Within r²SCAN+rVV10, WV2Si6 (C222) is found to have a near-Fermi-level density of states (DOS, window half-width ≈ 0.4 eV) of 0.390 states/eV per atom.

Within r2SCAN meta-GGA, Co7Fe6Mn (P2/m) is found to have a near-Fermi-level density of states (DOS, window half-width ≈ 0.4 eV) of 0.543 states/eV per atom, a spin polarisation near the Fermi level of -45.15 % and a maximum site-projected spin moment of 3.219 μ_B.

Within r2SCAN meta-GGA, a neutral Sn-on-In antisite in In3Sn (Pm-3m) (32-atom cell) (remark: doubtful) is found to have a near-Fermi-level density of states (DOS, window half-width ≈ 0.4 eV) of 0.498 states/eV per atom.

Bi substituting for Hf (5-fold site) in Hf3S4Te2 (C2/m) (1 in 9) was studied in HISS (remark: doubtful: the average over energy may be far from the value at the Fermi level itself, and can even change the other way), where its near-Fermi-level density of states (DOS, window half-width ≈ 0.4 eV) equals 0.089 states/eV per atom.

Pt2Te3 (R-3m) was studied in HSE06 hybrid DFT, where its near-Fermi-level density of states (DOS, window half-width ≈ 0.4 eV) equals 0.228 states/eV per atom.

Within r2SCAN meta-GGA, Sn substituting for Bi (8-fold site) in CaCuBi2 (P4/nmm) (1 in 16) is found to have a near-Fermi-level density of states (DOS, window half-width ≈ 0.4 eV) of 0.433 states/eV per atom.

The neutral carbon vacancy (V_{C}) (next to 3 Mo and 3 W) in MoW3C4 (P-6m2) (supercell size: 32 atoms) was studied in optPBE-vdW, where its near-Fermi-level density of states (DOS, window half-width ≈ 0.4 eV) equals 0.260 states/eV per atom.

Within r2SCAN meta-GGA, the neutral silicon vacancy (V_{Si}) (site 6 of 8) in Si8Ge5Sn3 (P1) (supercell size: 32 atoms) is found to have a near-Fermi-level density of states (DOS, window half-width ≈ 0.4 eV) of 0.160 states/eV per atom.

A substitutional molybdenum impurity at the iron site (Mo_{Fe}) (next to 4 Fe and 8 Ni) in Ni2PdPt2Fe5 (P4mm) (dopant: Mo, 20%) was studied in SOGGA, where its near-Fermi-level density of states (DOS, window half-width ≈ 0.4 eV) equals 0.870 states/eV per atom, its spin polarisation near the Fermi level equals -28.14 %, its total magnetization of the cell equals 12.84 μ_B and its maximum site-projected spin moment equals 2.829 μ_B.

A substitutional indium impurity at the germanium site (In_{Ge}) (site 1 of 4) in Ge3C2 (I-4m2) (dopant: In, 16.7%) was studied in r2SCAN meta-GGA, where its near-Fermi-level density of states (DOS, window half-width ≈ 0.4 eV) equals 0.156 states/eV per atom.

Cd substituting for Fe in FePt2Ni (P4/mmm) (1 in 8) was studied in DFT (PBEsol), where its near-Fermi-level density of states (DOS, window half-width ≈ 0.4 eV) equals 0.864 states/eV per atom, its spin polarisation near the Fermi level equals -45.17 %, its total magnetization of the cell equals 33.85 μ_B and its maximum site-projected spin moment equals 3.192 μ_B.

C substituting for N (site 5 of 8) in W2Mo5CrN8 (P3m1) (4.17% C) was studied in r2SCAN meta-GGA, where its near-Fermi-level density of states (DOS, window half-width ≈ 0.4 eV) equals 0.446 states/eV per atom.